DD-RSH-CAM predicts that a cobalt dopant on a gallium site (Co_Ga) in zinc blende GaSb [F-43m] (remark: this charge state isn't settled) has a Co–Sb nearest-neighbour bond length for charge -1 of 2.63 Å and a distance of the Co atom from the lattice site, charge -1 of 0.06 Å.